Simulation summary

We ran r²SCAN+rVV10 and r²SCAN on SrMg5Sb4 (P-3m1) and found that its conduction-band Fröhlich electron–phonon coupling constant is 0.887, its stabilisation energy of the electron polaron is 22 meV, its Fröhlich polaron coupling constant for holes is 0.758, its E_bind of the hole polaron is 18 meV, its m_pol (holes) is 0.30 m_e and its averaged LO-phonon energy E_LO is 24 meV.